## YHf2Fe9 in R-3m
r2SCAN + SOC results
MAE/V: -0.17 MJ/m³
magnetic anisotropy ΔE: -0.021 meV per magnetic atom

## monoclinic LiAg₂IrCl₈ in P2/m, no. 10
r2SCAN+rVV10 results
N(EF) with SOC: 0.50 per eV per atom

## orthorhombic BaTeSe in Imm2, no. 44
HSE06 + SOC results
thermopower of the undoped material at room temperature assuming DOS-proportional scattering: -10 μV/K

## hexagonal Sc₂MnCo₃ in P6₃/mmc, no. 194
r2SCAN + SOC results
MAE/V: 0.29 MJ/m³
magnetic anisotropy ΔE: 0.039 meV per magnetic atom
μ₀H_K: 0.83 T

## rhombohedral Cr₂Rh₂N in R3̄m, no. 166
r2SCAN + SOC results
MAE/V: 0.22 MJ/m³
magnetic anisotropy ΔE: 0.040 meV per magnetic atom

## SnSe (100) [Pnma] on a BaTiO₃ (210) [P4mm] substrate
r2SCAN+rVV10 results
work per unit area to separate the interface into two free surfaces: 0.69 J/m²
interface dipole potential step ΔV: 1.78 eV

## rhombohedral Mn₂Bi₃ in R3̄c, no. 167
r2SCAN + SOC results
orbital moment of Bi for c-axis magnetisation: 0.041 Bohr magnetons
Bi orbital moment for magnetization along the a axis: 0.027 Bohr magnetons

## monoclinic gallium(III) oxide, Hf_Ga-V_O associate
HSE results
remark: Hf_Ga–v_O(+3) is lower with its parts further apart; Hf_Ga–v_O(+2) is lower with its parts further apart
metastable (3+/2+) level relative to the valence band maximum: 3.09 eV
metastable (3+/2+) level's depth below the conduction band minimum: 1.11 eV

## Sr3YbRhO6 in R-3c
r²SCAN results
ytterbium 5d occupation number per atom: 1.2
centroid of the occupied Yb 5d PDOS (E_VBM = 0): -3.43 eV
ytterbium 4f occupation number per atom: 13.1
centroid of the occupied Yb 4f PDOS (E_VBM = 0): -1.38 eV
rhodium 4d occupation number per atom: 7.3
centroid of the occupied Rh 4d PDOS (E_VBM = 0): -2.48 eV

## Rb2NaCrH6 in Fm-3m
r2SCAN + SOC results
orbital moment of Cr for c-axis magnetisation: -0.017 Bohr magnetons
Cr orbital moment for magnetization along the a axis: -0.017 Bohr magnetons

## Si5O(PO4)6 in R-3, Nb on Si's site, site 6c at 0 0 0.18, in the growth that favours it most
r2SCAN with HSE06 band edges results
ΔEf(q = +1) with the Fermi energy at the VBM: -2.56 eV
ΔEf(q = 0) with the Fermi energy at the VBM: 1.65 eV
ΔEf(q = -1) with the Fermi energy at the VBM: 7.42 eV
ΔEf(q = -2) with the Fermi energy at the VBM: 13.36 eV

## tetragonal Co₂Pt₃Zn in P4/mmm, no. 123
r2SCAN + SOC results
Co orbital moment for magnetization along the a axis: 0.073 Bohr magnetons

## CrSi/3C-SiC (100) interface
r²SCAN results
interfacial energy: 1.94 J/m²

## monoclinic GaAl₂N₃ in Cc, no. 9
r²SCAN results
remark: signs depend on the cell's orientation
linear electro-optic coefficient r33: -0.44 pm/V
linear electro-optic coefficient r11: 0.34 pm/V
linear electro-optic coefficient r62: -0.33 pm/V
linear electro-optic coefficient r21: -0.32 pm/V
linear electro-optic coefficient r13: 0.24 pm/V
linear electro-optic coefficient r23: 0.24 pm/V

## NbAs (001) [I4₁md] on a BaMg₂Bi₂ (0001) [P3̄m1] substrate
r2SCAN+rVV10 results
remark: this method failed a lab check: work of separation
work per unit area to separate the interface into two free surfaces: 0.62 J/m²

## Bi₀.₂As₁.₈Te₃ in R3̄m, no. 166, random-alloy phase
HSE results
gap from the valence-band maximum to the Γ-point conduction-band edge: 0.85 eV

## monoclinic IrCl₆F₂ in P2₁/c, no. 14
r2SCAN+rVV10 shifted to the HSE06 gap results
absorption coefficient at 589 nm from direct transitions: 16 per μm

## Ba4AuGa in C2/c, 197Au Mössbauer spectrum
r²SCAN results
Au Mössbauer ΔEQ: 2.32 mm/s
Vzz(Au): 19.3 ×10²¹ V/m²
asymmetry parameter of the electric field gradient at Au: 0.93

## InSe3 in P1
r2SCAN+rVV10 results
In rms displacement from equilibrium along a, ⟨u_a²⟩^(1/2), at 298 K: 0.121 Å
root mean square displacement (RMSD) of In along the crystallographic b axis at 298 K: 0.139 Å
298 K rms displacement ⟨u_c²⟩^(1/2) of indium atoms: 0.144 Å
Se rms displacement from equilibrium along a, ⟨u_a²⟩^(1/2), at 298 K: 0.132 Å
root mean square displacement (RMSD) of Se along the crystallographic b axis at 298 K: 0.133 Å
298 K rms displacement ⟨u_c²⟩^(1/2) of selenium atoms: 0.131 Å

## a-Ti₀.₇Al₀.₃O₁.₃₅N₀.₃₄/Si interface
r²SCAN results
remark: a learned potential made the glass; this method failed its lab check
volumetric mass density of the gate dielectric: 3.462 g/cc
insulator ε∞: 5.023

## orthorhombic CrIrO₄ in Cmmm, no. 65
r2SCAN+U results
N(EF) with SOC: 0.29 per eV per atom

## a-Al₀.₉Ta₀.₁O₁.₆/InP interface
r²SCAN results
remark: a learned potential made the glass; this method failed its lab check
volumetric mass density of the gate dielectric: 3.754 g/cc
insulator ε∞: 2.881

## CaMn2AsO4 in C2
r2SCAN+U results
max. atomic-sphere spin moment ms: 4.07 Bohr magnetons
total energy of the lowest non-AM ordering minus that of the lowest AM ordering: -17 meV per magnetic atom

## CePd2Ge2 in I4/mmm
r²SCAN results
cerium phonon band centre: 97 cm^-1
palladium phonon band centre: 106 cm^-1
germanium phonon band centre: 165 cm^-1

## Fe5Pd5Pt2 in C2/m
r²SCAN results
Vzz(Pt): 7.57 ×10²¹ V/m²
asymmetry parameter of the electric field gradient at Pt: 0.77

## triclinic cadmium pyroborate in P1̄, no. 2, C_O defect, on the 2i (0.27, 0.7, 0.06) site
r2SCAN with HSE06 band edges results
(−/2−) level's depth below the conduction band minimum: 0.33 eV

## YTa6Cl18 in R-3
r2SCAN+rVV10 results
energy above the convex hull: 0.0 meV per atom
energy of cohesion: 4.90 eV per atom
density ρ: 4.85 g/cc
formation enthalpy with spin-orbit coupling: -1.776 eV per atom

## rhombohedral Au₂GeSb in R3̄m, no. 166
r²SCAN results
Vzz(Au): 1.16 ×10²¹ V/m²
asymmetry parameter of the electric field gradient at Au: 0.00
absolute value of the nuclear quadrupole coupling constant of gold: 15.3 MHz
highest Au NQR frequency: 7.64 MHz

## orthorhombic iron tetrafluoride in P2₁2₁2₁, no. 19
r2SCAN + SOC results
orbital moment of Fe for c-axis magnetisation: 0.004 Bohr magnetons
Fe orbital moment for magnetization along the b axis: 0.006 Bohr magnetons

## tetragonal LaPtAuSn₂ in P4/nmm, no. 129, 197Au Mössbauer effect
r²SCAN results
Au Mössbauer ΔEQ: -1.58 mm/s
Vzz(Au): -14.9 ×10²¹ V/m²
asymmetry parameter of the electric field gradient at Au: 0.00

## orthorhombic CaMgGe in Pnma, no. 62, Caᵢ defect
DD-RSH-CAM results
remark: further charges may be stable
(2+/+) level relative to the valence band maximum: 0.14 eV
(2+/+) level's depth below the conduction band minimum: 0.05 eV
(+/0) level relative to the valence band maximum: 0.17 eV
(+/0) level's depth below the conduction band minimum: 0.01 eV

## Sc2CrCo3 in P63/mmc
r2SCAN + SOC results
MAE/V: 0.50 MJ/m³
magnetic anisotropy ΔE: 0.068 meV per magnetic atom
μ₀H_K: 2.8 T
magnetic hardness parameter: 1.74
BH_max limit: 41 kJ/m³